Computed values

r²SCAN+rVV10 gives I41/amd Mo2N(001) on Pm-3m Ti3AlN(100) an interfacial work of separation of 4.29 J m⁻², a minimum atom–atom distance between film and substrate of 2.02 Å and a Φ(Mo₂N) − Φ(Ti₃AlN) of 0.00434 eV.
r²SCAN+rVV10 gives cubic TiN (100) grown on rhombohedral RbSmO₂ (0001) a minimum atom–atom distance between film and substrate of 3.39 Å and an interfacial dipole energy of 1.22 eV.
r²SCAN+rVV10 gives hexagonal Ti (0001) grown on palmierite-type Ba₃V₂O₈ (0001) a minimum atom–atom distance between film and substrate of 1.98 Å and an interfacial dipole energy of 4.16 eV.
Measurements on the interface of ZnO with HfO2 find a conduction band offset of 2.29 eV (HfO2's edge is the higher). r²SCAN+rVV10 with HSE06 band edges gives cubic HfO₂ (111) covered by hexagonal ZnO (10-10) a VBO (ZnO − HfO₂) of 0.335 eV and a CBO (ZnO − HfO₂) of -2.58 eV.
r²SCAN+rVV10 with HSE06 band edges predicts that tetragonal CuGaSe₂ (101) covered by trigonal Li₂ZrF₆ (10-10) has a VBO (Li₂ZrF₆ − CuGaSe₂) of -4.97 eV and a CBO (Li₂ZrF₆ − CuGaSe₂) of 2.65 eV.
Measurements on Fe3C (Pnma) find a density of 7694 kg/m³ (298 K). r2SCAN gives cohenite (iron carbide) a density ρ of 7.75 g cm⁻³, an E_hull (compound itself excluded from the hull) of 157 meV atom⁻¹, a crystal binding energy relative to isolated atoms of 5.25 eV atom⁻¹ and an electronic density of states at the Fermi level N(EF) of 0.59 per eV per atom.
r²SCAN+rVV10 with HSE06 band edges predicts that F-43m ZnTe(110) on P-43m Cu3NbS4(110) has a VBO (ZnTe − Cu₃NbS₄) of 0.521 eV and a CBO (ZnTe − Cu₃NbS₄) of -0.0234 eV.
r²SCAN with HSE06 band edges predicts that Ca on a Ga₂AsP (110) substrate (remark: this method failed a lab check: a barrier's change between two contacts on one III–V crystal; this method failed a lab check: a barrier's change between two nitrides or other such compounds on Si or Ge) has an n-type barrier height of 0.922 eV and a p-type barrier height of 0.886 eV.